PET-OMat-S (machine-learned potential) run on monoclinic InGa2AlAs4 (#8), +1.5% uniaxial strain parallel to [001] finished: volume per atom = 25.3 A^3/atom